manganese chromate in P2/c was studied in r²SCAN+U, where its largest atomic moment equals 2.70 μB, its magnetisation equals 1.05 T, its size of the spin polarisation at Fermi level equals 100 % and its lead of parallel spins over the best other order equals 10.1 meV per magnetic atom. In the lab, Mn0.5Cr0.5O2 (alloy, orthorhombically distorted rutile, CaCl2 type, Pnnm) shows a saturation moment per atom of 0.107 μB.
LiMnN2 in I-42d was studied in r²SCAN, where its largest atomic moment equals 1.48 μB, its magnetisation equals 0.00 T, its size of the spin polarisation at Fermi level equals 0.0 % and its lead of parallel spins over the best other order equals -7.8 meV per magnetic atom.